[detailed balance with unit sticking on optB88-vdW//rev-vdW-DF2] adsorbed H2 on Ru(10-15) (remark: the same calculation in rev-vdW-DF2 missed its lab check on binding energies): log₁₀ of the desorption rate coefficient in s⁻¹ at 200 °C = 8.6, log₁₀ of the desorption rate coefficient in s⁻¹ at 300 °C = 9.5, log₁₀ of the desorption rate coefficient in s⁻¹ at 400 °C = 10.1
[detailed balance with unit sticking on r²SCAN+rVV10//rev-vdW-DF2] SiBr3Cl adsorbed on Si-terminated tetragonal MoSi2(112) (remark: the same calculation in rev-vdW-DF2 missed its lab check on binding energies): log₁₀ of the desorption rate coefficient in s⁻¹ at 200 °C = 11.8, log₁₀ of the desorption rate coefficient in s⁻¹ at 300 °C = 12.6, log₁₀ of the desorption rate coefficient in s⁻¹ at 400 °C = 13.1
[detailed balance with unit sticking on rev-vdW-DF2] RuF3 adsorbed on the (100) facet of RuAl with Al as the terminating layer (remark: this method missed its lab check on binding energies; some starts fell apart, so it may be short-lived): log₁₀ of the desorption rate coefficient in s⁻¹ at 200 °C = -49.9, log₁₀ of the desorption rate coefficient in s⁻¹ at 300 °C = -37.9, log₁₀ of the desorption rate coefficient in s⁻¹ at 400 °C = -29.5
[detailed balance with unit sticking on RPBE//rev-vdW-DF2] WI4 adsorbed on Si-terminated t-WSi2(112) (remark: the same calculation in rev-vdW-DF2 missed its lab check on binding energies; the surface itself rearranges; some starts fell apart, so it may be short-lived): log₁₀ of the desorption rate coefficient in s⁻¹ at 200 °C = -1.6, log₁₀ of the desorption rate coefficient in s⁻¹ at 300 °C = 1.8, log₁₀ of the desorption rate coefficient in s⁻¹ at 400 °C = 4.2
[detailed balance with unit sticking on RPBE//rev-vdW-DF2] adsorbed CH3NC(CH3)NCH2 on Ir(111) (remark: the same calculation in rev-vdW-DF2 missed its lab check on binding energies): log₁₀ of the desorption rate coefficient in s⁻¹ at 200 °C = 3.2, log₁₀ of the desorption rate coefficient in s⁻¹ at 300 °C = 6.0, log₁₀ of the desorption rate coefficient in s⁻¹ at 400 °C = 8.0
[detailed balance with unit sticking on r²SCAN+rVV10//rev-vdW-DF2] Al(EtCp)Cl2 adsorbed on Al/Ni-terminated NiAl(110) (remark: the same calculation in rev-vdW-DF2 missed its lab check on binding energies): log₁₀ of the desorption rate coefficient in s⁻¹ at 200 °C = -0.7, log₁₀ of the desorption rate coefficient in s⁻¹ at 300 °C = 2.4, log₁₀ of the desorption rate coefficient in s⁻¹ at 400 °C = 4.6
[detailed balance with unit sticking on rev-vdW-DF2] AlH2(CH3)* on γ-TiAl(110) with Al termination (remark: this method missed its lab check on binding energies): log₁₀ of the desorption rate coefficient in s⁻¹ at 200 °C = -3.8, log₁₀ of the desorption rate coefficient in s⁻¹ at 300 °C = -0.2, log₁₀ of the desorption rate coefficient in s⁻¹ at 400 °C = 2.3
[detailed balance with unit sticking on r²SCAN+rVV10//rev-vdW-DF2] Al(C2H5)2(EtCp) adsorbed on Al/Ir-terminated IrAl(110) (remark: the same calculation in rev-vdW-DF2 missed its lab check on binding energies): log₁₀ of the desorption rate coefficient in s⁻¹ at 200 °C = -20.2, log₁₀ of the desorption rate coefficient in s⁻¹ at 300 °C = -12.9, log₁₀ of the desorption rate coefficient in s⁻¹ at 400 °C = -7.8
[detailed balance with unit sticking on r²SCAN+rVV10//rev-vdW-DF2] Si2H6 adsorbed on the (111) facet of NiSi2 with Si as the terminating layer (remark: the same calculation in rev-vdW-DF2 missed its lab check on binding energies): log₁₀ of the desorption rate coefficient in s⁻¹ at 200 °C = 11.9, log₁₀ of the desorption rate coefficient in s⁻¹ at 300 °C = 12.4, log₁₀ of the desorption rate coefficient in s⁻¹ at 400 °C = 12.7
[detailed balance with unit sticking on optB88-vdW//rev-vdW-DF2] SiClF3* on Si-terminated PtSi(011) (setting with b < a < c) (remark: the same calculation in rev-vdW-DF2 missed its lab check on binding energies): log₁₀ of the desorption rate coefficient in s⁻¹ at 200 °C = 12.3, log₁₀ of the desorption rate coefficient in s⁻¹ at 300 °C = 12.8, log₁₀ of the desorption rate coefficient in s⁻¹ at 400 °C = 13.1
[detailed balance with unit sticking on r²SCAN+rVV10//rev-vdW-DF2] SiH4 adsorbed on Co/Si-terminated CoSi(100) (remark: the same calculation in rev-vdW-DF2 missed its lab check on binding energies; the slab's lower magnetic state isn't used): log₁₀ of the desorption rate coefficient in s⁻¹ at 200 °C = 2.1, log₁₀ of the desorption rate coefficient in s⁻¹ at 300 °C = 4.5, log₁₀ of the desorption rate coefficient in s⁻¹ at 400 °C = 6.1
[detailed balance with unit sticking on r²SCAN+rVV10//rev-vdW-DF2] cyclo[CH2CH2CH2CH2CHCH] adsorbed on Si-terminated Mo5Si3(110) (remark: the same calculation in rev-vdW-DF2 missed its lab check on binding energies): log₁₀ of the desorption rate coefficient in s⁻¹ at 200 °C = 1.5, log₁₀ of the desorption rate coefficient in s⁻¹ at 300 °C = 4.3, log₁₀ of the desorption rate coefficient in s⁻¹ at 400 °C = 6.3
[detailed balance with unit sticking on RPBE//rev-vdW-DF2] CH3Cl on Ni-terminated δ-Ni2Si(100), axes b < a < c (remark: the same calculation in rev-vdW-DF2 missed its lab check on binding energies): log₁₀ of the desorption rate coefficient in s⁻¹ at 200 °C = 13.2, log₁₀ of the desorption rate coefficient in s⁻¹ at 300 °C = 13.5, log₁₀ of the desorption rate coefficient in s⁻¹ at 400 °C = 13.6
[detailed balance with unit sticking on rev-vdW-DF2] HCl/C54-TiSi2(111) (Si-terminated) (remark: this method missed its lab check on binding energies): log₁₀ of the desorption rate coefficient in s⁻¹ at 200 °C = 11.9, log₁₀ of the desorption rate coefficient in s⁻¹ at 300 °C = 12.1, log₁₀ of the desorption rate coefficient in s⁻¹ at 400 °C = 12.3
[detailed balance with unit sticking on rev-vdW-DF2] O2 adsorbed on the (10-12) facet of NbSi2 with Si as the terminating layer (remark: this method missed its lab check on binding energies; some starts fell apart, so it may be short-lived): log₁₀ of the desorption rate coefficient in s⁻¹ at 200 °C = -11.2, log₁₀ of the desorption rate coefficient in s⁻¹ at 300 °C = -6.4, log₁₀ of the desorption rate coefficient in s⁻¹ at 400 °C = -3.1
[detailed balance with unit sticking on optB88-vdW//rev-vdW-DF2] adsorbed HCHO on Mo(110) (remark: the same calculation in rev-vdW-DF2 missed its lab check on binding energies): log₁₀ of the desorption rate coefficient in s⁻¹ at 200 °C = -7.1, log₁₀ of the desorption rate coefficient in s⁻¹ at 300 °C = -2.9, log₁₀ of the desorption rate coefficient in s⁻¹ at 400 °C = 0.0
[detailed balance with unit sticking on rev-vdW-DF2] CH2NH(ads) on TiSi(210) (Si-term., b < c < a) (remark: this method missed its lab check on binding energies): log₁₀ of the desorption rate coefficient in s⁻¹ at 200 °C = 0.5, log₁₀ of the desorption rate coefficient in s⁻¹ at 300 °C = 3.5, log₁₀ of the desorption rate coefficient in s⁻¹ at 400 °C = 5.6
[detailed balance with unit sticking on optB88-vdW//rev-vdW-DF2] AlCl2F adsorbed on the Al/Co-terminated CoAl(110) surface (remark: the same calculation in rev-vdW-DF2 missed its lab check on binding energies; some starts fell apart, so it may be short-lived): log₁₀ of the desorption rate coefficient in s⁻¹ at 200 °C = -3.9, log₁₀ of the desorption rate coefficient in s⁻¹ at 300 °C = -0.3, log₁₀ of the desorption rate coefficient in s⁻¹ at 400 °C = 2.2
[detailed balance with unit sticking on r²SCAN+rVV10//rev-vdW-DF2] Zn atom adsorbed on the Rh(111) surface (remark: the same calculation in rev-vdW-DF2 missed its lab check on binding energies; the slab's lower magnetic state isn't used): log₁₀ of the desorption rate coefficient in s⁻¹ at 200 °C = -8.3, log₁₀ of the desorption rate coefficient in s⁻¹ at 300 °C = -4.5, log₁₀ of the desorption rate coefficient in s⁻¹ at 400 °C = -1.8
[detailed balance with unit sticking on optB88-vdW//rev-vdW-DF2] CH2CH2CH2CHCH ring adsorbed on W(110) (remark: the same calculation in rev-vdW-DF2 missed its lab check on binding energies): log₁₀ of the desorption rate coefficient in s⁻¹ at 200 °C = -1.3, log₁₀ of the desorption rate coefficient in s⁻¹ at 300 °C = 2.1, log₁₀ of the desorption rate coefficient in s⁻¹ at 400 °C = 4.4
[detailed balance with unit sticking on optB88-vdW//rev-vdW-DF2] SiH2I2 adsorbed on Si-terminated CoSi2(111) (remark: the same calculation in rev-vdW-DF2 missed its lab check on binding energies): log₁₀ of the desorption rate coefficient in s⁻¹ at 200 °C = 10.7, log₁₀ of the desorption rate coefficient in s⁻¹ at 300 °C = 11.7, log₁₀ of the desorption rate coefficient in s⁻¹ at 400 °C = 12.3
[detailed balance with unit sticking on optB88-vdW//rev-vdW-DF2] HCN* on Si-terminated IrSi(011) (setting with b < a < c) (remark: the same calculation in rev-vdW-DF2 missed its lab check on binding energies): log₁₀ of the desorption rate coefficient in s⁻¹ at 200 °C = 5.3, log₁₀ of the desorption rate coefficient in s⁻¹ at 300 °C = 7.3, log₁₀ of the desorption rate coefficient in s⁻¹ at 400 °C = 8.7
[detailed balance with unit sticking on RPBE//rev-vdW-DF2] CH2CHCCH adsorbed on Al-terminated θ-CuAl2(001) (remark: the same calculation in rev-vdW-DF2 missed its lab check on binding energies): log₁₀ of the desorption rate coefficient in s⁻¹ at 200 °C = 0.1, log₁₀ of the desorption rate coefficient in s⁻¹ at 300 °C = 3.4, log₁₀ of the desorption rate coefficient in s⁻¹ at 400 °C = 5.7
[detailed balance with unit sticking on rev-vdW-DF2] SiBrCl3 adsorbed on Si-terminated Mo3Si(110) (remark: this method missed its lab check on binding energies; an adsorbed state has a lower form, perhaps behind a barrier): log₁₀ of the desorption rate coefficient in s⁻¹ at 200 °C = 11.7, log₁₀ of the desorption rate coefficient in s⁻¹ at 300 °C = 12.4, log₁₀ of the desorption rate coefficient in s⁻¹ at 400 °C = 12.9
[detailed balance with unit sticking on r²SCAN+rVV10//rev-vdW-DF2] Cu(Me-amd) adsorbed on Cu(111), Me-amd: N,N'-dimethylacetamidinate (remark: the same calculation in rev-vdW-DF2 missed its lab check on binding energies): log₁₀ of the desorption rate coefficient in s⁻¹ at 200 °C = -17.9, log₁₀ of the desorption rate coefficient in s⁻¹ at 300 °C = -11.3, log₁₀ of the desorption rate coefficient in s⁻¹ at 400 °C = -6.8
[detailed balance with unit sticking on r²SCAN+rVV10//rev-vdW-DF2] CoCp2 adsorbed on Co(0001) (remark: the same calculation in rev-vdW-DF2 missed its lab check on binding energies): log₁₀ of the desorption rate coefficient in s⁻¹ at 200 °C = 4.4, log₁₀ of the desorption rate coefficient in s⁻¹ at 300 °C = 6.6, log₁₀ of the desorption rate coefficient in s⁻¹ at 400 °C = 8.2
[detailed balance with unit sticking on RPBE//rev-vdW-DF2] Al(CH3CH(CH2)CH3)Br2 fragment on the aluminum-terminated Al3Ta(110) surface (remark: the same calculation in rev-vdW-DF2 missed its lab check on binding energies): log₁₀ of the desorption rate coefficient in s⁻¹ at 200 °C = 8.5, log₁₀ of the desorption rate coefficient in s⁻¹ at 300 °C = 10.2, log₁₀ of the desorption rate coefficient in s⁻¹ at 400 °C = 11.3
[detailed balance with unit sticking on optB88-vdW//rev-vdW-DF2] Al(CH3)3 adsorbed on Al/Sc-terminated Al3Sc(111) (remark: the same calculation in rev-vdW-DF2 missed its lab check on binding energies): log₁₀ of the desorption rate coefficient in s⁻¹ at 200 °C = 6.4, log₁₀ of the desorption rate coefficient in s⁻¹ at 300 °C = 8.3, log₁₀ of the desorption rate coefficient in s⁻¹ at 400 °C = 9.6
[detailed balance with unit sticking on r²SCAN+rVV10//rev-vdW-DF2] adsorbed Ni(CH2CHCH2)2 on Ni(111) (remark: the same calculation in rev-vdW-DF2 missed its lab check on binding energies): log₁₀ of the desorption rate coefficient in s⁻¹ at 200 °C = -7.5, log₁₀ of the desorption rate coefficient in s⁻¹ at 300 °C = -3.1, log₁₀ of the desorption rate coefficient in s⁻¹ at 400 °C = 0.0
[detailed balance with unit sticking on RPBE//rev-vdW-DF2] TaF4 adsorbed on the (10-12) facet of TaSi2 with Si as the terminating layer (remark: the same calculation in rev-vdW-DF2 missed its lab check on binding energies): log₁₀ of the desorption rate coefficient in s⁻¹ at 200 °C = 2.4, log₁₀ of the desorption rate coefficient in s⁻¹ at 300 °C = 5.0, log₁₀ of the desorption rate coefficient in s⁻¹ at 400 °C = 6.8
[detailed balance with unit sticking on r²SCAN+rVV10//rev-vdW-DF2] CO surface species on ScSi(010) with Sc and Si in the topmost layer (axis lengths c < a < b) (remark: the same calculation in rev-vdW-DF2 missed its lab check on binding energies; the program warned about an electronic state): log₁₀ of the desorption rate coefficient in s⁻¹ at 200 °C = -1.8, log₁₀ of the desorption rate coefficient in s⁻¹ at 300 °C = 1.3, log₁₀ of the desorption rate coefficient in s⁻¹ at 400 °C = 3.5
[detailed balance with unit sticking on optB88-vdW//rev-vdW-DF2] CH3CH2CH3 adsorbed on Si-terminated HfSi(210) (axes b < c < a) (remark: the same calculation in rev-vdW-DF2 missed its lab check on binding energies): log₁₀ of the desorption rate coefficient in s⁻¹ at 200 °C = 10.3, log₁₀ of the desorption rate coefficient in s⁻¹ at 300 °C = 11.1, log₁₀ of the desorption rate coefficient in s⁻¹ at 400 °C = 11.7